First-principles data

According to RPBE, Ni3Ag2CuSn2 in Pm (+1% biaxial strain in the (010) plane) has a calculated energy gap of 0.00 eV. At the PBEsol+SOC level, an isolated sheet of ordered TiS1.5Se0.5 shows a calculated energy gap of 0.32 eV.